LuTeAt [Pmmn]
functional: r2SCAN+rVV10
energy above the convex hull: 2 meV/atom
density: 7.56 g/cm3
E_form (SOC): -1.340 eV atom⁻¹